Simulation summary

With WC, we obtain for Ni8Al in I4/mmm a magnetic moment of 0.3 μB per atom.
Calculations on Co7GeSi6 in P4/mmm with BEEF-vdW yield a magnetic moment of 0.3 μB per atom.
Calculations on CrPt in Pmma ((001) biaxial strain, ε = -2%) with r2SCAN yield a magnetic moment of 0.0 μB per atom.
Calculations on CdNiC2O6 in R-3 with BEEF-vdW yield a magnetic moment of 0.2 μB per atom.
Calculations on Sc8Ru2ZnCd in I4/mmm with PBEsol (remark: doubtful) yield a magnetic moment of 0.1 μB per atom.
Calculations on filled skutterudite CaFe4Sb12 (FM) with PBEsol yield a magnetic moment of 0.1 μB per atom.
With MS-PBEl, we obtain for LaFe7O12 in Im-3 a magnetic moment of 0.7 μB per atom.
Calculations on Cs2MnF4 in Fmmm with PBEsol yield a magnetic moment of 0.0 μB per atom.
Calculations on Co4CuSn5 in P4/mmm with MS-PBEl yield a magnetic moment of 0.3 μB per atom.
Calculations on SrMn2F6 in P-31m with mBJ yield a magnetic moment of 1.1 μB per atom.
Calculations on PrFeSiGe in Amm2 with PBEsol yield a magnetic moment of 0.5 μB per atom.
In experiments on Mn5Ge2 (κ, low-temperature phase), the saturation moment per atom is 0.14 μB (100 K, N-type ferrimagnet, compensation point 395 K). Calculations on Mn5Ge2 in C2/c with BLYP yield a magnetic moment of 2.2 μB per atom.
With r2SCAN, we obtain for Mn2Pt3Au3 in Pmmm a magnetic moment of 1.2 μB per atom.
Calculations on Cr4AgHgSe8 in F-43m (noncollinear tetrahedral spin configuration) with PBEsol yield a magnetic moment of 0.0 μB per atom.
Calculations on FrMnSb in P4/nmm with PBEsol yield a magnetic moment of 0.0 μB per atom.
With HSE06, we obtain for BaSrCo4O8 in P-3 (-1.5% uniaxial strain along [0001]) a magnetic moment of 0.3 μB per atom.
With HSE12, we obtain for Mn2S3 in R-3c a magnetic moment of 0.0 μB per atom.
With rev-vdW-DF2, we obtain for Y3Co7Pt2 in R-3m a magnetic moment of 0.6 μB per atom.
Calculations on Pu3Al in P4mm with optB86b-vdW+U+SOC yield a magnetic moment of 0.0 μB per atom.
Calculations on MnNi5Ga4 in P4/mmm (P = 10 GPa) with WC yield a magnetic moment of 0.4 μB per atom.
Calculations on PuGa2 in P6/mmm with r²SCAN+SOC yield a magnetic moment of 1.8 μB per atom.
With PBEsol, we obtain for Sb2CrO2S3 in I4/mmm (FM) a magnetic moment of 0.3 μB per atom.
Calculations on CrCu3 in I4/mmm with PBEsol yield a magnetic moment of 0.0 μB per atom.
With MS-B86bl, we obtain for MgRh2CoC in P4/mmm a magnetic moment of 0.2 μB per atom.